## one Cr atom on free-standing pristine graphene
RPBE on r2SCAN+rVV10 geometries results
remark: not checked against measurements; assumes that the spin changes freely
barrier to pass through the sheet from where it lands: 7.08 eV

## dissociation of adsorbed CH₃CH₂OH into adsorbed CH₃CHOH and H on F-precovered Mo(110) (10.7 F atoms per nm²), 1.12 nm² cell
RPBE//rev-vdW-DF2 results
remark: not checked against measurements; the layer rearranges into a higher form than its reference, and a lower one may exist; the layer has a lower arrangement that the search missed
reaction energy (each species adsorbed separately): 0.51 eV

## interstitial As at the Σ5 (001) twist grain boundary in diamond-cubic Si, charge 0, one solute atom per 1.48 nm²
DFT (PBEsol) results
remark: not checked against measurements
segregation energy from an interstitial site in bulk Si (negative if bound) (most stable site): -1.75 eV

## TaAs [I41md], free-standing 0.8 nm diameter [110] nanowire, 14 atoms per repeat, as Ta7As7
PBEsol + non-self-consistent spin-orbit coupling on rescaled r2SCAN geometries results
remark: partly reconstructed from the ideal cut
density of states at the Fermi level: 0.241 states/(eV atom)

## reaction Al(Me-amd)(CH3)* → Al(Me-amd)* + CH3* on Rh(111), Me-amd: N,N'-dimethylacetamidinate
r2SCAN+rVV10//rev-vdW-DF2 results
remark: this method puts whole depositions too far uphill; the slab's lower magnetic state isn't used
reaction energy (each species adsorbed separately): 0.42 eV

## a-InGaZnO₄ model prepared by cooling at 3 K/ps, Ga atom (bonded to 5 O; to 4 O without the defect; 3.65 Å from the defect) at an O vacancy holding one H (charge -1; as H on metal; the missing O was bonded to 1 In, 1 Ga and 2 Zn; nearest metals Ga at 1.2 Å, Ga at 1.7 Å, Ga at 2.8 Å, Zn at 3.0 Å and In at 3.3 Å)
r2SCAN meta-GGA results
remark: such values missed their lab check; a learned potential made the glass; it may ionize in a larger cell; metals trap two of the electrons, and in HSE06 such forms are almost never as stable as charge +1
quadrupole coupling C_Q of ⁷¹Ga: 17.8 MHz
field-gradient asymmetry η: 0.53

## gaseous TiOF, name: fluorooxotitanium
ωB97M-V//ωB97X-D3(BJ) results
remark: a ground state's spin is unsure
change in the anion's energy on relaxing from the neutral's geometry: -0.08 eV

## amorphous Si₃N₄ surface with 4.3 NH₂ nm⁻² and 4.3 NH nm⁻², bis(tert-butylimido)bis(dimethylamido)molybdenum adsorbed on a full inhibitor layer of acetic acid (bound by AcOH + NH2* → C2H3O2* + NH3; 4.3 per nm²), 1.16 nm² cell
rev-vdW-DF2//r2SCAN+rVV10 results
remark: not checked against measurements; crowded by its periodic images; one patch of a glass that a learned potential made; the slab has a lower form
molecular adsorption energy (negative if bound): -0.81 eV